Computed values

Li3Cu3MnO8 (R-3m) by r2SCAN+U → ΔEf -1.4 eV/atom
orthorhombic CeCoSi2 (Cmcm) by r2SCAN meta-GGA → ΔEf -0.7 eV/atom
monoclinic (NH4)2CuF4·2H2O (C2/c) by r2SCAN+rVV10 → ΔEf -1.1 eV/atom
tetragonal SrPt2P2 (P4/nmm) by r2SCAN meta-GGA → ΔEf -0.9 eV/atom
monoclinic C9H19BN4O5 (Cc) by r2SCAN+rVV10 → ΔEf -0.4 eV/atom
tetragonal Tl2SrCu2F7 (I4/mmm) by r2SCAN meta-GGA → ΔEf -2.3 eV/atom
triclinic C26H36Cd2N2Se6 (P-1) by r2SCAN+rVV10 → ΔEf -0.1 eV/atom
trigonal TlAcTeO6 (P-31c) by r2SCAN meta-GGA → ΔEf -1.8 eV/atom